r2SCAN+rVV10 with HSE06 band edges predicts that the Sn (100)–YVO$_4$ (100) (zircon structure) interface has an electron barrier of 0.302 eV.

r2SCAN with HSE06 band edges predicts that a ZrSi$_2$ contact on Si (110), with segregated Er (remark: this method failed a lab check: a barrier's change on adding atoms; 4f levels left out) has an electron barrier of 0.505 eV and a hole barrier of 0.614 eV.

r2SCAN+rVV10 with HSE06 band edges gives monolayer ZrNCl on Td-MoTe2 (remark: this method failed a lab check: a barrier's change between two contacts, against spectra) an electron barrier of 0.286 eV and a hole barrier of 2.60 eV.

r2SCAN with HSE06 band edges gives a Be contact on InAs (001) (remark: this method failed a lab check: a barrier's change between two contacts on one III–V crystal; this method failed a lab check: a barrier's change between two nitrides or other such compounds on Si or Ge) an electron barrier of -0.594 eV and a hole barrier of 0.843 eV.

r2SCAN+rVV10 with HSE06 band edges gives single-layer PdSe$_2$ on an Al (100) electrode (remark: the sheet didn't stay whole; this method failed a lab check: a barrier's change between two contacts, against spectra) an electron barrier of 1.17 eV and a hole barrier of 1.07 eV.

r2SCAN+rVV10 with HSE06 band edges predicts that a TbAs (100) contact to ZnGa$_2$O$_4$ (100) (remark: this method failed a lab check: a barrier's change between two metals on one substrate; 4f levels left out) has an electron barrier of 0.789 eV and a hole barrier of 3.63 eV.

r2SCAN+rVV10 with HSE06 band edges predicts that a VN (100) contact to KI (110) (remark: this method failed a lab check: a barrier's change between two metals on one substrate) has an electron barrier of 1.98 eV and a hole barrier of 2.73 eV.

r2SCAN+rVV10 with HSE06 band edges predicts that the Ag (001)–HfGeO$_4$ (001) (scheelite structure) interface has an electron barrier of 1.40 eV.

r2SCAN+rVV10 with HSE06 band edges gives Fm-3m Cu(111) on P-3m1 CaI2(0001) (remark: this method failed a lab check: a barrier's change between two metals on one substrate) an electron barrier of 1.12 eV and a hole barrier of 3.15 eV.

r2SCAN+rVV10 with HSE06 band edges predicts that single-layer HfSe$_2$ on a V (110) electrode (remark: the sheet didn't stay whole; this method failed a lab check: a barrier's change between two contacts, against spectra) has an electron barrier of 0.211 eV and a hole barrier of 0.925 eV.

r2SCAN+rVV10 with HSE06 band edges predicts that P63/mmc Dy(0001) on Ibam SiSe2(010) (remark: this method failed a lab check: a barrier's change between two metals on one substrate; 4f levels left out) has an electron barrier of 0.839 eV and a hole barrier of 1.82 eV.

r2SCAN+rVV10 with HSE06 band edges predicts that Ni(001) on Sc2O3(110) (bixbyite structure) has an electron barrier of 2.28 eV.

r2SCAN+rVV10 with HSE06 band edges predicts that a Cu (100) contact to Ca$_3$PN (100), fit 3 (remark: this method failed a lab check: a barrier's change between two metals on one substrate) has an electron barrier of 1.38 eV and a hole barrier of 0.241 eV.

r2SCAN+rVV10 with HSE06 band edges predicts that an Ag (110) contact to cubic CdS (110) (remark: this method failed a lab check: a barrier's change between two metals on one substrate) has an electron barrier of 0.550 eV and a hole barrier of 1.56 eV. Experiment gives Ag on CdS a Schottky barrier for electrons of 0.56 eV (300 K, vacuum cleaved, photoresponse).

r2SCAN+rVV10 with HSE06 band edges predicts that a TaNi$_2$ (001) contact to In$_4$Sn$_3$O$_{12}$ (01-1) (remark: this method failed a lab check: a barrier's change between two metals on one substrate) has an electron barrier of -0.306 eV and a hole barrier of 3.09 eV.

r2SCAN+rVV10 with HSE06 band edges predicts that Fm-3m Rh(111) on R-3c RhF3(01-12) (remark: this method failed a lab check: a barrier's change between two metals on one substrate) has an electron barrier of 1.79 eV and a hole barrier of 1.41 eV.

r2SCAN+rVV10 with HSE06 band edges gives an YSi (001) contact to tetragonal BaTiO$_3$ (100) (remark: this method failed a lab check: a barrier's change between two metals on one substrate) an electron barrier of 0.0603 eV and a hole barrier of 3.22 eV.

r2SCAN+rVV10 with HSE06 band edges predicts that an Al (111) contact to As$_2$O$_5$ (101) (remark: this method failed a lab check: a barrier's change between two metals on one substrate) has an electron barrier of 0.0798 eV and a hole barrier of 3.71 eV.

r2SCAN+rVV10 with HSE06 band edges gives a β-W (100) contact to AlGaN$_2$ (010) [wurtzite (10-10)] (remark: this method failed a lab check: a barrier's change between two metals on one substrate) an electron barrier of 1.73 eV and a hole barrier of 2.66 eV.

r2SCAN+rVV10 with HSE06 band edges predicts that I4/mcm Ir3Si(101) on C2/m Y2Si2O7(110) (remark: this method failed a lab check: a barrier's change between two metals on one substrate) has an electron barrier of 2.97 eV and a hole barrier of 3.64 eV.

r2SCAN+rVV10 with HSE06 band edges gives monolayer MoTe2 on NbC(100) (remark: this method failed a lab check: a barrier's change between two contacts, against spectra) an electron barrier of 0.249 eV and a hole barrier of 1.13 eV.

r2SCAN+rVV10 with HSE06 band edges predicts that P21/m MoTe2(001) on R-3m CaGa2As2(11-20) (remark: this method failed a lab check: a barrier's change between two metals on one substrate) has an electron barrier of 0.960 eV and a hole barrier of -0.557 eV.

r2SCAN+rVV10 with HSE06 band edges predicts that a Pt (111) contact to trigonal GeO$_2$ (10-10), fit 2 (remark: this method failed a lab check: a barrier's change between two metals on one substrate) has an electron barrier of 2.37 eV and a hole barrier of 3.06 eV.

r2SCAN+rVV10 with HSE06 band edges gives Im-3m W(110) on Fm-3m ThO2(111), fit 2 (remark: this method failed a lab check: a barrier's change between two metals on one substrate) an electron barrier of 2.16 eV and a hole barrier of 3.87 eV.